Computed values

Crystal & Case & Theory & Result \\
\hline
gaseous WCl6⁻ & doublet, anion of: tungsten hexachloride & ωB97X-D3(BJ) & shortest W-Cl distance (center to ligand) 2.325 Å; longest W-Cl distance (center to ligand) 2.338 Å; smallest Cl-W-Cl angle 89 degrees; largest Cl-W-Cl angle 180 degrees \\
gaseous WCl5(OH2)⁻ & triplet, anion of: aquapentachlorotungsten & ωB97X-D3(BJ) & shortest W-Cl distance (center to ligand) 2.283 Å; longest W-Cl distance (center to ligand) 2.421 Å; W-O distance 2.268 Å; smallest Cl-W-Cl angle 88 degrees; largest Cl-W-Cl angle 170 degrees; smallest Cl-W-O angle 78 degrees \\
gaseous WCl5(SMe2)⁺ & singlet, cation of: pentachloro(dimethyl sulfide)tungsten & ωB97X-D3(BJ) & shortest W-Cl distance (center to ligand) 2.200 Å; longest W-Cl distance (center to ligand) 2.261 Å; W-S distance 2.619 Å; smallest Cl-W-Cl angle 89 degrees; largest Cl-W-Cl angle 166 degrees; smallest Cl-W-S angle 83 degrees \\